Computed values

* amorphous In2O3 (a-In2O3), H atom (neighbours In at 1.78 Å (which has 5 O), In at 2.16 Å (4 O); nearest O at 2.42 and 2.60 Å; H at 2.09 Å) at an O vacancy holding two H (charge 0; as two H on metals; the missing O was bonded to 4 In; nearest metals In at 1.8 Å, In at 2.4 Å, In at 2.5 Å, In at 3.1 Å and In at 3.7 Å): DFT-r2SCAN (remark: such values missed their lab check, which had only other elements; a learned potential made the glass) ²H C_Q 0.052 MHz, EFG asymmetry parameter η 0.14
* amorphous HfO2 with 6.7 OH per 100 Å² of surface, reaction [C2H3O2]* + HfCp2Cl2 → Cl* + [C2H3O2]Hf(C5H5)2Cl* (HfCp2Cl2 = dichlorobis(cyclopentadienyl)hafnium) at a full inhibitor layer of acetic acid (bound by AcOH + OH* → C2H3O2* + H2O; 6.7 per nm²), A = 1.19 nm² per cell: HSE06-D3(BJ)//r2SCAN+rVV10 (remark: not checked against measurements; in the adsorbed product the ligand only bridges to the surface; one patch of a glass that a learned potential made) ΔEr for forming the adsorbed products from the non-interacting reactants 0.15 eV
* an isolated pair of neutral Br and Cd atoms, lowest electronic state found, relative to the separate atoms: scalar-relativistic CCSD(T) (remark: not checked against measurements) interaction energy ΔE_int at 1 Å 192.4 eV, interaction energy ΔE_int at 1.1 Å 121.2 eV, interaction energy ΔE_int at 1.2 Å 77.91 eV, interaction energy ΔE_int at 1.3 Å 50.77 eV, interaction energy ΔE_int at 1.4 Å 33.18 eV, interaction energy ΔE_int at 1.5 Å 21.50 eV
* CHCN adsorbed on Ni/Si-terminated NiSi(010) (axes b < a < c): rev-vdW-DF2 shortest C-Si distance (adsorbate C, surface Si) 1.92 angstrom, shortest C-Ni distance (adsorbate C, surface Ni) 2.16 angstrom, shortest N-Si distance (adsorbate N, surface Si) 1.79 angstrom, C–H bond length in the adsorbate 1.09 angstrom, d(C–C) in the adsorbate 1.35 angstrom, C–N bond length in the adsorbate 1.20 angstrom
* a-InGaZnO (In:Ga:Zn = 3:1:2), In atom (bonded to 5 O; 2.94 Å from the defect) at interstitial H (charge -1; as a hydroxyl; nearest metals Zn at 2.4 Å, Zn at 2.4 Å, In at 2.6 Å, In at 2.7 Å and In at 2.9 Å): DFT-r2SCAN (remark: such values missed their lab check, which had only other elements; a learned potential made the glass; the structure isn't a minimum in HSE06; it may ionize in a larger cell; metals trap two of the electrons, and in HSE06 such forms are almost never as stable as charge +1; includes a lasting rearrangement of the glass) nuclear quadrupole interaction constant C_Q(¹¹⁵In) -97 MHz, EFG asymmetry parameter η 0.66
* the aqueous cleavage of the Sb-O bond of Sb(OH)2-OSb(OH)2 (a cluster model of the native oxide of a III-V compound of Sb) by HF with H3O⁺, 3 further explicit waters, etchant at 1 mol/L, its parts already together, associative path: ωB97M-V/SMD//B3LYP-D4 (remark: this method missed its lab check; rough, as its top isn't a saddle) Gibbs free energy barrier at 25 °C (largest rise from the reactants or any preceding minimum) 18.2 kJ mol⁻¹, log10(k_Eyring/s⁻¹) per bond at 25 °C with 1 mol/L pre-associated etchant 9.6
* a-InGaZnO4 (low density, 5.53 g/cc), O atom (bonded to 1 In, 1 Ga and 2 Zn at 1.94 to 2.22 Å), melt-quench model no. 1, without defects: r2SCAN with semicore states (remark: such values missed their lab check; a learned potential made the glass) ¹⁷O QCC (C_Q) -0.83 MHz
* O vacancy in the vicinity of the a-In3GaZn2O8/a-HfO2 interface, 2.8 Å into the amorphous In3GaZn2O8 from interface 2, total charge 0, reaction: the O vacancy + H2 → 2 H on its cations: RPBE (remark: one path at one site in one model; not checked against measurements) formation energy of the initial state from the neutral site and gas-phase H2 1.26 eV, transition-state energy relative to the isolated neutral site and gas-phase H2 2.01 eV, final-state energy on the reaction path, measured from the unreacted neutral site and isolated H2 0.85 eV
* WO(OH) adsorbed on Si-terminated t-WSi2(112): RPBE//rev-vdW-DF2 (remark: the same calculation in rev-vdW-DF2 missed its lab check; some starts fell apart, so it may be short-lived) formation energy with W(s), H2O(g) and H2(g) as reference states -1.12 eV
* bare Cu(111) slab, reaction RuCp2 → C10H9Ru* + H* (by C-H scission; RuCp2 = bis(cyclopentadienyl)ruthenium) at a full inhibitor layer of aniline (bound by aniline → C6H6N* + ½ H2; 5.4 per nm²), less one molecule per cell,, A = 1.48 nm², P = 10 Pa: transition-state theory on rev-vdW-DF2//r2SCAN+rVV10 (remark: not checked against measurements; a higher saddle may lie on the way; assumes that the H is carried off; with estimated vibrations) log10 of the net rate per site in s⁻¹ at 150 °C, ignoring competing reactions -36.2, log10 of the net rate per site in s⁻¹ at 250 °C, ignoring competing reactions -29.2, log10 of the net rate per site in s⁻¹ at 350 °C, ignoring competing reactions -24.4
* Sc3OsC4 in C2/m, r2SCAN structure, axes b < c < a: r2SCAN + spin-orbit coupling ρ×λ figure of merit (constant mean free path, from the isotropic average of the conductivity tensor) 32.0 ×10⁻¹⁶ Ω m²
* Si–O bond cleavage in Si(OH)2F-OSiH3 (a cluster model of SiO2) by OH⁻ in aqueous solution, microsolvated by 2 extra waters, 1 mol/L etchant, associative route: LC-ωPBE-D3(BJ)/SMD//B3LYP-D4 (remark: this method missed its lab check; the change with temperature is unreliable) decadic logarithm of the Eyring–Polanyi rate per bond in s⁻¹ at 80 °C with etchant at 1 mol dm⁻³ 3.9
* hydroxylated wurtzite ZnO(0001) with 5.6 bridging OH/nm², reaction O-H* + SiH2Cl2 → O-SiH2Cl* + HCl (first ligand exchange), A = 1.08 nm² per surface cell: rev-vdW-DF2//r2SCAN+rVV10 (remark: r2SCAN+rVV10 missed its lab check on barriers; a more strongly bound state lies off this path; the polar slab has an unscreened field; the products lie above the transition state; the saddle covers only part of the step) forward reaction barrier from the adsorbed state 0.34 eV
* B- and P-doped silica glass with B:P:Si = 3:2:14 (simulated as Si28B6P4O75), reaction P=O + NH3 → P(NH2)-OH of one molecule with one P=O bond, at one typical double bond, 1.45 Å long, between O bonded to 1 P in all and the attacked P, whose O ligands lie at 1.45, 1.57, 1.57 and 1.60 Å: r2SCAN on r2SCAN+rVV10 geometries (remark: barely checked against measurements; the glass is a bond-switching model; other bonds change too; probably about 0.2 eV too low, to judge by coupled cluster on molecules; includes the molecule's move from another atom, where it may react more easily) activation barrier ΔE‡ referenced to the molecule's most stable precursor state at the bond 1.17 eV
* Cu single atom on defective free-standing 1H-MoS2 monolayer with a four-atom vacancy (1 Mo + 3 neighbouring S) cut from the upper side: RPBE on r2SCAN+rVV10 geometries (remark: the same calculation in r2SCAN+rVV10 missed its lab check) Eb at the lowest-energy site, relative to the free atom (positive = bound) 3.11 eV, lowest-energy-site energy with respect to an adatom on the pristine monolayer -2.33 eV
* gas-phase silylation Ir(EtCp)(cod) + SiH4 → Ir(SiH3)(cod) + EtCpH, EtCpH: 1-ethylcyclopentadiene, cod: 1,5-cyclooctadiene: transition-state theory with Eckart tunneling on PW6B95-D3(BJ)//ωB97X-D3(BJ) (remark: not checked against measurements) log₁₀ of the rate coefficient in cm³ molecule⁻¹ s⁻¹ at 100 °C in the high-pressure limit -34.2, log₁₀ of the rate coefficient in cm³ molecule⁻¹ s⁻¹ at 200 °C in the high-pressure limit -28.6, log₁₀ of the rate coefficient in cm³ molecule⁻¹ s⁻¹ at 300 °C in the high-pressure limit -25.9, log₁₀ of the rate coefficient in cm³ molecule⁻¹ s⁻¹ at 400 °C in the high-pressure limit -24.0
* Gd,Ta-codoped polar orthorhombic Hf0.5Zr0.5O2 (Pca2₁) with 12.5% Gd and 12.5% Ta on the cation sites, fully relaxed at zero stress, one Hf12Zr12Gd4Ta4O64 special quasirandom structure, uniform switching path that exchanges the polar and spacer layers: DFT-r2SCAN (remark: not checked against measurements) energy of the switched state relative to the initial state, with the dopant sites unchanged -11.1 meV per formula unit, spontaneous polarisation along c, taken as half the switched charge 49.6 μC/cm²
* CrOBr⁺ + O + 2e⁻ channel in electron ionization of gaseous CrO2Br: r2SCAN-D4//ωB97X-D3(BJ) (remark: not checked against measurements; a ground state's spin is unsure) thermochemical onset at 0 K 14.14 eV
* B3 AlSb, Sb-site Ge, -1 charge state, 1 × 10²⁰ defects per cm³, excluding phonon scattering by free carriers: HSE06 (partly with r2SCAN force constants) + T-matrix and Boltzmann transport (remark: the same calculation in r2SCAN missed its lab check on dopants that give free carriers; the defect's scattering is probably a little low) mean phonon relaxation rate due to defect scattering at 0.5 THz 0.011 ns⁻¹, mean phonon relaxation rate due to defect scattering at 1 THz 0.21 ns⁻¹, mean phonon relaxation rate due to defect scattering at 1.5 THz 1.6 ns⁻¹, mean phonon relaxation rate due to defect scattering at 2 THz 6.9 ns⁻¹, mean phonon relaxation rate due to defect scattering at 3 THz 20 ns⁻¹
* the reaction CH2CH* + O* → CH2C* + OH* on W(110): rev-vdW-DF2 (remark: this method missed its lab check) barrier height from the separately adsorbed reactants 1.64 eV
* an isolated pair of neutral He and Bi atoms, lowest electronic state found, relative to the separate atoms: scalar-relativistic r2SCAN (remark: not checked against measurements; lacks spin-orbit coupling, which matters here) interaction energy ΔE_int at 1.2 Å 13.23 eV, interaction energy ΔE_int at 1.3 Å 9.097 eV, interaction energy ΔE_int at 1.4 Å 6.430 eV, interaction energy ΔE_int at 1.5 Å 4.702 eV, interaction energy ΔE_int at 1.6 Å 3.581 eV, interaction energy ΔE_int at 1.8 Å 2.385 eV
* nitrided SiO2 on the (0001) and (000-1) faces of 4H-SiC, O atom (bonded to 2 Si at 1.61 to 1.62 Å with an angle of 144°; 4.7 Å from the defect's centre; 3.2 Å into the amorphous SiO2 from the interface at the Si face (0001) of 4H-SiC) at an O vacancy (charge 0; 5.4 Å into the amorphous SiO2 from the interface at the Si face (0001) of 4H-SiC) in a stack: HSE06 ΔSCF (remark: atoms' shifts narrowly missed their lab check; one small model of the interface) O 1s core-level shift with respect to the mean binding energy in the interior of a-SiO2 without the defect -0.19 eV
* HfSiO4 in I41/amd, interstitial H, net spin 1 μB at charge 0 and 0 μB at charge -1: HISS + one-dimensional multiphonon theory with HSE06 coupling (remark: one charge is never the lowest (negative U); one vibration describes it poorly; other routes probably dominate; such values missed their lab check badly, and real capture can be far faster) hole capture cross-section σp at 300 K via direct multiphonon emission, defect charge q = -1 before capture 1.7e-19 cm²
* bare Mo(110) slab, reaction C4H7O* + H2 → butanal + H* at a full inhibitor layer of butanal (bound by butanal → C4H7O* + ½ H2; 5.9 per nm²), A = 1.54 nm² per cell: RPBE//r2SCAN+rVV10 (remark: r2SCAN+rVV10 missed its lab check on layers' densities and losses; the reference surface relaxed to a lower form) ΔEr for forming the adsorbed products from the non-interacting reactants -0.64 eV, overall reaction energy, separated reactants to separated products -1.29 eV, reaction energy for desorption of the gaseous product -0.65 eV